At the RPBE level, As_2O≡Ga• near Al2O3 on cation-terminated In0.5Ga0.5As(001) (0.5 Å into the In0.5Ga0.5As from interface 2, the lower cation-terminated (001) face of In0.5Ga0.5As against Al2O3, total charge 0, reaction: Ga-F + H2O → Ga-OH + HF) (remark: one path at one site in one model; an end point may not be fully relaxed; the path dips below its start; the path dips below its end; not checked against measurements) shows a total-energy change from initial to final state of -0.12 eV.

According to rev-vdW-DF2, the band of the Si-H stretch of SiH3 bonded to O (the 2nd highest in wavenumber of 3 such; one mode per cell) at the reacting site after the step O-H* + SiH3(NiPr2) → O-SiH3* + HNiPr2 on amorphous InGaZnO4 with 6.9 OH/nm² (computational cell 1.2 nm² in area) (remark: not checked against measurements; one small patch, and a learned potential made the glass; the product may have lower forms) has an infrared band strength per cell for out-of-plane polarisation of 27 km/mol.

At the r2SCAN meta-GGA level, Sc-doped antipolar orthorhombic Pbca HfO2 with 6.25% Sc on the cation sites and 1.56% charge-compensating O vacancies on the O sites (in-plane cell vectors of the polar phase's (001) plane scaled by 0% biaxial strain, own orientation of lowest energy, one special quasi-random Hf30Sc2O63 cell) (remark: not checked against measurements) shows a relative energy (polar Pca2_1 film = 0) of -10.8 meV per formula unit.

According to DD-RSH-CAM, Cr on Y's site in YAG (Y3Al5O12) (Ia-3d) (remark: less sure for a partly filled d or f shell; the carriers may be the host's own; a charge may not be stable; the host's gap may be too wide; this method missed its lab check) has a charge-state transition level (+3/+2) referenced to the VBM of 1.12 eV and a charge-state transition level (+3/+2) under the CBM of 6.95 eV.

According to r2SCAN meta-GGA, a defect pair of Hf substituting for Y and Si substituting for Y (Hf_Y–Si_Y) in cubic yttrium oxide (Ia-3) (charge -2, on the Y site with 6 O at 2.25 to 2.33 Å and the Y site with 6 O at 2.28 Å, atom: Hf with 6 O at 1.95 to 2.23 Å, part of the defect) has a ground-state Bader charge of Hf of 2.58 e.

According to rev-vdW-DF2, an ordered monolayer of the carboxylic acid C5H10O2 (R-COOH → RCOO* + ½ H2, R = butyl) on clean Ti(0001) single-crystal surface (grafting density 4.49 molecules/nm², 1 per simulation cell) (remark: this kind of calculation missed its lab check; r2SCAN+rVV10's magnetism here may be an artefact; such tilts were far too large; a carboxylate has bent over, and binds through its carbon too; without spin, though the layer may be magnetic) has a tail tilt angle θ from the surface normal of 43 deg.

At the r2SCAN-D4//ωB97X-D3(BJ) level, the reactant complex of the gas-phase insertion Mo((CH3)3CN)2Cl2 + SiCl2 → Mo((CH3)3CN)2(SiCl3)Cl (total electron spin 0) (remark: not checked against measurements) shows an enthalpy at 298 K with respect to the infinitely separated reactants of -41.0 kJ/mol.

At the G0W0@ωB97X-D3(BJ)//ωB97X-D3(BJ) level, gaseous LuBr (name: lutetium monobromide) (remark: not checked against measurements) shows an electron binding energy of occupied level 1, numbered downward from the highest with degenerate levels taken together of 7.0 eV, an electron binding energy of occupied level 2, numbered downward from the highest with degenerate levels taken together of 10.7 eV, an electron binding energy of occupied level 3, numbered downward from the highest with degenerate levels taken together of 11.6 eV, an electron binding energy of occupied level 4, numbered downward from the highest with degenerate levels taken together of 17.7 eV, an electron binding energy of occupied level 5, numbered downward from the highest with degenerate levels taken together of 23.2 eV and an electron binding energy of occupied level 6, numbered downward from the highest with degenerate levels taken together of 37.6 eV.